Computed values

Crystal; Symmetry; Case; Method; Remark; Result
hexagonal lanthanum oxide; -; Sr_La, N↑ − N↓ equivalent to 2 μB at q = +1 and 1 μB at q = 0; DD-r2SCAN; "the same atoms are lower as another defect; the host itself traps this carrier about as well"; "ε(+1/0) − E_v 0.90 eV; E_c − ε(+1/0) 5.13 eV"
the reaction HCl* → Cl* + H* on Si-terminated NbSi2(10-12) precovered with 3.9 SiCl per nm²; -; 1.53 nm² cell; harmonic transition-state theory on r2SCAN+rVV10//rev-vdW-DF2; the same calculation in rev-vdW-DF2 missed its lab check on clean surfaces' barriers; "base-10 logarithm of the forward reaction rate constant in s⁻¹ at 200 °C 10.0; base-10 logarithm of the forward reaction rate constant in s⁻¹ at 300 °C 10.3; base-10 logarithm of the forward reaction rate constant in s⁻¹ at 400 °C 10.5; log10 of the backward rate constant in site⁻¹ s⁻¹ at 300 °C and unit coverages 3.2; log10 of the unblocked reaction probability per gas-surface encounter at 300 °C (no blocking by the layer) -1.5"
β-silicon nitride; P6_3/m; P_Si-P_Si complex, N↑ − N↓ equivalent to 1 μB at q = +1 and 0 μB at q = 0, higher-lying local minimum at q = 0; r2SCAN meta-GGA; "one charge is never the lowest (negative U); from an extrapolated curve; such barriers missed their lab check, and real ones can be far lower"; classical h⁺ capture barrier (CCD curve crossing, q_initial = 0) 0.30 eV
a-In-Zn-O (cation ratio In:Zn = 2:1); -; "O atom (neighbours In at 2.09 Å (which has 5 O), In at 2.15 Å (6 O), In at 2.18 Å (5 O), In at 2.31 Å (6 O); 2.48 Å from the defect) at an O vacancy (charge +2; the missing O was bonded to 4 In; nearest metals In at 2.1 Å, In at 2.3 Å, In at 2.5 Å, In at 2.6 Å and In at 3.3 Å)"; HSE06 on r2SCAN geometries; "such values missed their lab check; a learned potential made the glass"; "C_Q (e²qQ/h) of ¹⁷O 2.66 MHz; electric-field-gradient (EFG) asymmetry η 0.88"
In-Ga-Zn oxide (amorphous, 1:4:1 metal atomic ratio); -; "Zn atom (bonded to 4 O and 1 H; to 4 O without the defect; 1.86 Å from the defect) at interstitial H (charge -1; as H on metal; nearest metals Ga at 1.7 Å, Zn at 1.9 Å, Zn at 2.6 Å, Ga at 3.1 Å and Ga at 3.3 Å)"; r2SCAN meta-GGA; "such values missed their lab check; a learned potential made the glass; usually not the lowest form at this charge"; "⁶⁷Zn quadrupole coupling constant (C_Q) -20.8 MHz; electric-field-gradient (EFG) asymmetry η 0.50"
amorphous In-Ga oxide (In:Ga = 1:5); -; "O atom (bonded to 1 In and 2 Ga; 3.05 Å from the defect) at an O vacancy holding one H (charge +1; as H on metal; the missing O was bonded to 3 Ga; nearest metals Ga at 1.7 Å, Ga at 2.1 Å, Ga at 2.2 Å, Ga at 3.4 Å and Ga at 3.6 Å)"; r2SCAN meta-GGA; "not checked against measurements; a learned potential made the glass; the structure isn't a minimum in HSE06; without the cell's charged background, about 0.2 eV higher per unit of positive charge; with the core hole its sign may differ"; "initial-state O 1s core-level shift (CLS) from the mean O binding energy in the defect-free film -0.07 eV; initial-state O 1s core-level shift (CLS) from the same atom's binding energy in the pristine structure 0.22 eV"
H transfer from adsorbed CH3CH(CH3)OH to the surface, leaving adsorbed CH3C(CH3)OH, on Ir(111) already bearing 1.9 MeCp ligands per square nanometer; -; slab area 1.61 × 10⁻¹⁴ cm² per cell; r2SCAN+rVV10//rev-vdW-DF2; "the same calculation in rev-vdW-DF2 missed its lab check on clean surfaces' barriers; any barrier to entering the layer is left out"; transition-state level on the energy profile, with the gas-phase reactant as zero -0.09 eV
non-crystalline Al2O3 layer over a non-crystalline InGa3Zn2O8 underlayer; -; "O atom (bonded to 1 Al at 1.78 Å, 1 Ga at 1.88 Å and 1 In at 2.23 Å; 2.0 Å from the defect's centre; 0.5 Å into the amorphous InGa3Zn2O8 from the interface) at an O vacancy (charge 0; 0.2 Å into the amorphous InGa3Zn2O8 from the interface) in a stack"; r2SCAN ΔSCF on HSE06 geometries; "atoms' shifts narrowly missed their lab check; one small model of the interface"; O 1s chemical shift from the average binding energy in the bulk-like region of the amorphous InGa3Zn2O8 in the absence of the defect -0.15 eV
rutile titanium dioxide; P4_2/mnm; V_O-Al_Ti complex, charge +1, atom: Ti with 5 O at 1.77 to 1.97 Å, 2.2 Å from the defect; PBEsol ΔSCF on r2SCAN geometries; such values missed their lab check, which had only other elements; ΔBE(Ti 2p) vs. defect-free bulk -0.25 eV
added fluorine atom in amorphous Ti47N33O20; -; one simulation box, energy maximum along the lowest-barrier percolating route, surrounded by Ti at 1.93, 1.98 and 2.41 Å, before zero-point correction; PBEsol on rescaled r2SCAN geometries; "not checked against measurements; for H in metallic glasses such barriers are mostly above the measured ones; a learned potential made the glass"; per-atom permeation barrier relative to gaseous F2 -2.13 eV
loss of one H atom from adsorbed AlHCl2 to the surface, forming AlCl2* and H*, on Al-terminated NiAl(100); -; -; harmonic transition-state theory on rev-vdW-DF2; this method missed its lab check on barriers; "base-10 logarithm of the forward reaction rate constant in s⁻¹ at 200 °C 9.0; base-10 logarithm of the forward reaction rate constant in s⁻¹ at 300 °C 9.7; base-10 logarithm of the forward reaction rate constant in s⁻¹ at 400 °C 10.2; log10 of the backward rate constant in site⁻¹ s⁻¹ at 300 °C and unit coverages 9.2; log10 of the fraction of gas-phase collisions with the surface that lead to reaction at 300 °C 0.0"
Ge (germanium); Fd-3m; Ge-site Te impurity at the 30-degree Shockley partial dislocation, Burgers vector 1/6⟨112⟩, line along ⟨110⟩, glide plane (111), core structure: glide set, with its core atoms paired along the line, one defect per 16.1 Å of line; r2SCAN meta-GGA; this method missed its lab check in Si; "E_b to the dislocation (E_b > 0 attractive), E_F at midgap, q_core = 0, q_bulk = +2 0.74 eV; segregation energy to the dislocation for charge state +2, sign chosen so that positive means attraction 0.38 eV; segregation energy to the dislocation for charge state +1, sign chosen so that positive means attraction 0.70 eV"
a-In-Ga-O (cation ratio In:Ga = 2:1); -; "O atom (bonded to 3 In and 1 Ga; 3.24 Å from the defect) at an O vacancy holding one H (charge +1; as H on metal; the missing O was bonded to 2 In and 2 Ga; nearest metals Ga at 1.8 Å, In at 2.2 Å, Ga at 2.3 Å, In at 2.4 Å and Ga at 3.4 Å)"; LAK on r2SCAN geometries; "such values missed their lab check; a learned potential made the glass; the structure isn't a minimum in HSE06"; C_Q (e²qQ/h) of ¹⁷O 3.00 MHz
MgO (magnesium oxide); -; Pt_Mg, charge 0, spin 1, about Oh symmetry, nucleus: Mg with 6 O at 2.10 to 2.12 Å, 2.99 Å from the atom with the most spin, mean of 12 alike; HSE06 hybrid DFT; the isotropic part lacks core polarization; "isotropic part of the ²⁵Mg hyperfine tensor 0.38 MHz; b(²⁵Mg) = (A∥ − a)/2 -0.12 MHz"
gaseous SnH2(OMe); -; name: dihydrido(methoxo)tin; binary-encounter-Bethe (BEB) theory on Hartree-Fock orbitals with an ωB97M-V threshold; this method missed its lab check; peak electron-impact TICS 8.97 Å²
alpha-Al2O3; R-3c; Ca on Al's site next to F on O's site, charge 0, atom: Ca with 5 O at 2.06 to 2.28 Å and 1 F at 2.09 Å, part of the defect; PBEsol ΔSCF on r2SCAN geometries; such values missed their lab check, which had only other elements; Ca 2p core-level binding energy shift relative to substitutional Ca on the Al site in charge state -1 0.94 eV